According to LAK on r2SCAN geometries, an O atom (bonded to 2 Ga and 1 Zn; to 1 In, 2 Ga and 1 Zn without the defect; 3.09 Å from the defect) at an O vacancy (charge +2; the missing O was bonded to 2 Ga and 1 Zn; nearest metals Zn at 1.9 Å, Ga at 2.1 Å, Ga at 2.7 Å, In at 3.6 Å and Ga at 3.8 Å) in amorphous-phase InGaZnO$_4$ (remark: such values missed their lab check; a learned potential made the glass; includes a lasting rearrangement of the glass; the sign means little, as η is near 1) has a ¹⁷O quadrupolar coupling constant C_Q of 4.35 MHz.
According to HSE06 on r2SCAN geometries, an O atom (bonded to 1 In, 1 Ga and 1 Zn; 3.66 Å from the defect) at an O vacancy holding one H (charge -1; as H on metal; the missing O was bonded to 1 In and 2 Ga; nearest metals Ga at 1.8 Å, Ga at 2.0 Å, Ga at 2.8 Å, In at 3.0 Å and Zn at 3.3 Å) in amorphous mixed oxide of indium, gallium and zinc in the atomic proportions 1:3:2 (remark: such values missed their lab check; a learned potential made the glass; metals trap two of the electrons, and in HSE06 such forms are almost never as stable as charge +1; includes a lasting rearrangement of the glass) has a ¹⁷O quadrupolar coupling constant C_Q of 5.23 MHz.
At the DFT-r2SCAN level, an O atom (bonded to 2 Ga and 1 Zn at 1.81 to 2.05 Å) in amorphous ternary oxide containing gallium and zinc in a mole ratio of 1 to 2 (defect-free quenched configuration #1) (remark: such values missed their lab check; a learned potential made the glass) shows a ¹⁷O quadrupolar coupling constant C_Q of 3.71 MHz and an electric field gradient asymmetry parameter of 0.53.
At the HSE06 on r2SCAN geometries level, an O atom (bonded to 3 In; 2.48 Å from the defect) at an O vacancy (charge +2; the missing O was bonded to 3 In and 1 Zn; nearest metals In at 2.4 Å, In at 2.4 Å, In at 2.4 Å, Zn at 2.9 Å and In at 3.2 Å) in amorphous mixed oxide of indium, gallium and zinc in the atomic proportions 3:1:2 (remark: such values missed their lab check; a learned potential made the glass) shows a ¹⁷O quadrupolar coupling constant C_Q of 6.90 MHz.
According to HSE06 on r2SCAN geometries, an O atom (bonded to 2 In, 1 Ga and 1 Zn; 2.53 Å from the defect) at an O vacancy holding one H (charge +1; as H on metal; the missing O was bonded to 3 In and 1 Ga; nearest metals In at 2.2 Å, In at 2.2 Å, In at 2.3 Å, Ga at 2.4 Å and In at 3.1 Å) in amorphous mixed oxide of indium, gallium and zinc in the atomic proportions 4:1:1 (remark: such values missed their lab check; a learned potential made the glass) has a ¹⁷O quadrupolar coupling constant C_Q of 4.79 MHz.
At the LAK on r2SCAN geometries level, an O atom (bonded to 4 In; 2.65 Å from the defect) at interstitial H (charge -1; as a hydroxyl; nearest metals Zn at 2.0 Å, In at 2.4 Å, In at 2.7 Å, In at 2.7 Å and In at 3.0 Å) in amorphous ternary oxide containing indium and zinc in a mole ratio of 1 to 1 (remark: such values missed their lab check; a learned potential made the glass; metals trap two of the electrons, and in HSE06 such forms are almost never as stable as charge +1) shows a ¹⁷O quadrupolar coupling constant C_Q of 2.18 MHz.
According to LAK on r2SCAN geometries, an O atom (bonded to 2 In and 1 Ga; 3.61 Å from the defect) at interstitial H (charge -1; as a hydroxyl; nearest metals Ga at 2.4 Å, Ga at 2.4 Å, Ga at 2.6 Å, In at 2.9 Å and In at 3.1 Å) in amorphous ternary oxide containing indium and gallium in a mole ratio of 1 to 1 (remark: such values missed their lab check; a learned potential made the glass; it may ionize in a larger cell; metals trap two of the electrons, and in HSE06 such forms are almost never as stable as charge +1; includes a lasting rearrangement of the glass; the sign means little, as η is near 1) has a ¹⁷O quadrupolar coupling constant C_Q of 5.37 MHz.
At the HSE06 on r2SCAN geometries level, an O atom (bonded to 2 Ga and 2 Zn; 2.69 Å from the defect) at an O vacancy (charge 0; the missing O was bonded to 1 In and 2 Ga; nearest metals In at 1.5 Å, Ga at 1.7 Å, Ga at 2.8 Å, Zn at 3.2 Å and Zn at 3.3 Å) in amorphous mixed oxide of indium, gallium and zinc in the atomic proportions 2:1:1 (remark: such values missed their lab check; a learned potential made the glass) shows a ¹⁷O quadrupolar coupling constant C_Q of -4.26 MHz.
According to DFT-r2SCAN, an O atom (of a hydroxyl; neighbours Ga at 1.85 Å (which has 4 O), In at 2.13 Å (5 O); H at 0.999 Å; 1.0 Å from the defect) at interstitial H (charge -1; as a hydroxyl; nearest metals Ga at 2.5 Å, Ga at 2.6 Å, Ga at 2.6 Å, In at 2.7 Å and Ga at 3.4 Å) in amorphous mixed oxide of indium, gallium and zinc in the atomic proportions 1:2:1 (remark: such values missed their lab check; a learned potential made the glass; metals trap two of the electrons, and in HSE06 such forms are almost never as stable as charge +1; includes a lasting rearrangement of the glass; the sign means little, as η is near 1) has a ¹⁷O quadrupolar coupling constant C_Q of 5.17 MHz and an electric field gradient asymmetry parameter of 0.85.
According to HSE06 on r2SCAN geometries, an O atom (bonded to 2 In and 2 Zn; to 3 In without the defect; 2.44 Å from the defect) at an O vacancy holding two H (charge 0; as two H on metals; the missing O was bonded to 4 In; nearest metals In at 2.1 Å, In at 2.2 Å, In at 2.6 Å, In at 2.6 Å and In at 3.3 Å) in amorphous mixed oxide of indium, gallium and zinc in the atomic proportions 4:2:3 (remark: such values missed their lab check; a learned potential made the glass) has a ¹⁷O quadrupolar coupling constant C_Q of 2.08 MHz.
According to r2SCAN with semicore states, an O atom (bonded to 2 In and 1 Ga at 1.84 to 2.14 Å) in amorphous In-Ga-Zn oxide (In:Ga:Zn = 3:1:1) (defect-free, quenched sample 1) (remark: such values missed their lab check; a learned potential made the glass) has a ¹⁷O quadrupolar coupling constant C_Q of 4.82 MHz.
According to LAK on r2SCAN geometries, an O atom (bonded to 2 In, 1 Ga and 1 Zn at 1.95 to 2.15 Å) in amorphous mixed oxide of indium, gallium and zinc in the atomic proportions 2:2:1 (defect-free quenched configuration #6) (remark: such values missed their lab check; a learned potential made the glass) has a ¹⁷O quadrupolar coupling constant C_Q of -1.85 MHz.
According to LAK on r2SCAN geometries, an O atom (bonded to 4 In; 3.04 Å from the defect) at an O vacancy holding one H (charge -1; as H on metal; the missing O was bonded to 3 In; nearest metals In at 2.1 Å, In at 2.1 Å, In at 3.1 Å, In at 3.6 Å and Ga at 3.7 Å) in amorphous mixed oxide of indium, gallium and zinc in the atomic proportions 10:1:1 (remark: such values missed their lab check; a learned potential made the glass; it may ionize in a larger cell; metals trap two of the electrons, and in HSE06 such forms are almost never as stable as charge +1; includes a lasting rearrangement of the glass) has a ¹⁷O quadrupolar coupling constant C_Q of 1.65 MHz.
At the r2SCAN with semicore states level, an O atom (bonded to 2 In, 1 Ga and 1 Zn at 1.88 to 2.32 Å) in amorphous mixed oxide of indium, gallium and zinc in the atomic proportions 2:1:2 (defect-free quenched configuration #3) (remark: such values missed their lab check; a learned potential made the glass) shows a ¹⁷O quadrupolar coupling constant C_Q of 3.11 MHz.
According to LAK on r2SCAN geometries, an O atom (bonded to 3 Ga; 2.96 Å from the defect) at interstitial H (charge -1; as H on metal; nearest metals Ga at 1.6 Å, Ga at 2.2 Å, Ga at 2.5 Å, Ga at 2.6 Å and Ga at 3.2 Å) in amorphous Ga2O3 (remark: such values missed their lab check; a learned potential made the glass; usually not the lowest form at this charge; includes a lasting rearrangement of the glass) has a ¹⁷O quadrupolar coupling constant C_Q of -4.76 MHz.
According to LAK on r2SCAN geometries, an O atom (bonded to 2 In, 1 Ga and 1 Zn; to 2 In and 1 Ga without the defect; 3.43 Å from the defect) at an O vacancy (charge +2; the missing O was bonded to 3 In and 1 Zn; nearest metals In at 2.1 Å, In at 2.2 Å, Zn at 2.4 Å, In at 2.8 Å and Zn at 3.5 Å) in amorphous mixed oxide of indium, gallium and zinc in the atomic proportions 1:1:2 (remark: such values missed their lab check; a learned potential made the glass; includes a lasting rearrangement of the glass) has a ¹⁷O quadrupolar coupling constant C_Q of 3.42 MHz.